Simulation summary

With r2SCAN, we obtain for Cu$_{2}$Sn$_{4}$TiZr (P4mm, tetragonal) a CIELAB lightness L* of 79, a CIE 1976 a* coordinate of 1, a color parameter b* of 1 and a CIELAB chroma of 1. Calculations on Ag$_{2}$Cl$_{8}$KNi (P$\bar{1}$, triclinic) with HSE06 yield a calculated band-gap energy of 0.00 eV.